[AM05] Mo₃TiC₂N₂ in P3m1 (remark: doubtful: it includes the strain energy of another functional's geometry): enthalpy of mixing ΔH_mix from the P-6m2 end members TiMo₃N₄ and TiMo₃C₄ = -46.78 meV atom⁻¹